Calculated properties

- AgCu2AsTe4 (I-42m): PET-MAD-S 1.6 (machine-learned potential) C44 22.54 GPa, Poisson's ratio from the Hill-averaged bulk and shear moduli 0.343, polycrystalline longitudinal sound velocity 3.436 km s⁻¹, transverse sound velocity vt of the polycrystalline aggregate 1.680 km s⁻¹, Debye temperature from elastic constants 184.7 K
- hexagonal Al3Si2Ti3Zn (P-62m), lattice fixed to that of Sc3ZnAl3Si2: HSE06 theoretical band-gap energy 0.00 eV